Simulation summary

formula	symmetry	method	ΔEg (direct minus fundamental, G0W0 from r²SCAN) [eV]
O3-NaScO2	R-3m	G0W0@r²SCAN	0.70